Simulation summary

## PdPtSe₄ in No. 14, (010) surface plane, slab thickness = 5.9 Å
PBEsol results
surface energy: 0.39 J/m2

## TaWMoRu in F-43m, neutral Ru-on-Mo antisite, 32-atom cell, from the pure elements
PBEsol results
remark: doubtful
defect formation enthalpy ΔHf: 0.37 eV

## Ga₃As₂Sb in No. 156
r2SCAN results
length of lattice vector a: 4.125 Å
lattice parameter c: 10.10 Å

## ordered Hf₀.₈Zr₀.₂N in No. 8, neutral Hf-site vacancy (site 2 of 4), periodic cell with 30 atoms
PBEsol results
average DOS within approximately ±0.4 eV of the Fermi level: 0.312 states/eV per atom

## ordered NiGe₀.₂₅Si₀.₇₅ in No. 25, substitutional As impurity at the Si site (next to 6 Ni and 4 Si), As doping level: 8.33%
r2SCAN results
average DOS within approximately ±0.4 eV of the Fermi level: 0.332 states/eV per atom

## ordered Ta₀.₅Nb₀.₅As₀.₂₅P₀.₇₅ in No. 25
PET-MAD-S 1.6 (machine-learned potential) results
heat of formation: -0.97 eV/atom

## ordered ZnS₀.₅Se₀.₅ in No. 160
PBE results
calculated largest eigenvalue gap in the neighborhood of the Fermi level: 1.486 eV
calculated electronic gap between occupied and empty levels: 1.486 eV

## tin monophosphide in No. 164, (112̄0) surface plane, slab thickness = 4.2 Å
BLYP results
remark: doubtful: the gap is so narrow that the bands may be crossed or inverted
calculated band gap: 0.03 eV

## Si in Ia-3, (110) surface, 9.4 Å film, hydrogen-capped
PBEsol results
E_vac − E_CBM: 4.01 eV

## AlCuPt₂ in No. 123, neutral Pt-site vacancy, periodic cell with 32 atoms
PBE results
average nearest-neighbor outward relaxation at the defect site: -0.049 Å
max. displacement of host atoms: 0.066 Å

## ordered Hf₀.₅Zr₀.₅O₂ in No. 11, (010) surface plane, slab thickness = 7.1 Å
PBEsol results
E_vac − E_VBM: 5.85 eV

## ordered Cd₀.₅Hg₀.₂₅Zn₀.₂₅Te in No. 82, neutral Te on the Hg site, 40-atom simulation cell, with respect to the elemental phases
MS2 results
remark: doubtful: it includes the strain energy of another functional's geometry
defect formation enthalpy ΔHf: 1.52 eV

## Al₃BN₄ in No. 8
PBEsol results
volume: 9.3 A^3/atom

## ordered WS₁.₅Se₀.₅ in No. 8
HSE06 results
calculated band gap: 1.43 eV

## ordered Mg₀.₅Cd₀.₂₅Zn₀.₂₅O in No. 160, (112̄0) surface plane, slab thickness = 7.8 Å
HSE06 results
calculated band gap: 2.63 eV

## ordered Sn₀.₅Si₀.₅O₂ in No. 69
r2SCAN results
volume: 22.8 A^3/atom

## TaHfSi in No. 69, (110) surface plane, slab thickness = 4.5 Å
PBE results
surface energy: 2.19 J/m2

## ordered Al₀.₅In₀.₂₅Ga₀.₂₅As₀.₅Sb₀.₅ in No. 25
PET-MAD-S 1.6 (machine-learned potential) results
heat of formation: -0.34 eV/atom

## ordered Ta₀.₅Nb₀.₅S₂ in No. 187, substitutional As impurity at the S site (next to 3 Ta), 1/16 substitution
optB88-vdW results
average DOS within approximately ±0.4 eV of the Fermi level: 0.622 states/eV per atom

## SnSb2Te4 in R-3m, sheet, 1 layer
LDA results
E_vac − E_VBM: 5.24 eV

## ordered In₀.₅Al₀.₅Sb in No. 156, (112̄0) surface plane, slab thickness = 4.5 Å
revPBE results
E_vac − E_CBM: 3.39 eV

## AlIn₂N₃ in No. 8, substitutional Si impurity at the N site (site 2 of 6), Si doping level: 4.17%
PBEsol results
remark: doubtful
cell spin magnetic moment: 0.258 Bohr magnetons
max. atomic spin moment ms: 0.040 Bohr magnetons

## Mo₆C₅ in No. 12, (110) surface plane, slab thickness = 4.4 Å
PBEsol results
workfunction: 4.01 eV

## zinc-blende InSb in F-43m, (110) surface, 6.8 Å film
LDA results
surface energy: 0.55 J/m2